Computed values

r²SCAN+rVV10 run on Cu2S [P21/c, #14] finished: density = 6.08 g/cm³, atomization energy per atom = 3.94 eV/atom [measured: density 5.7 g/cm³ (chalcocite, monoclinic); Cu2S (phase not stated): cohesive energy 3.55 eV per atom (heats of formation)]
PBE run on MoCrF6 [Fm-3m, #225] finished: maximum local magnetic moment = 2.25 μB, saturation magnetisation μ_0M_s = 0.00 T, magnetic energy difference ΔE = E_other − EFM (lowest-energy other order) = -177.8 meV per magnetic atom
HSE06 run on RbKCl2 [R-3m] finished: calculated band gap = 6.45 eV
HSE06 run on IrTl3F6 [P-3m1, #164] finished: calculated minimum direct energy gap = 3.24 eV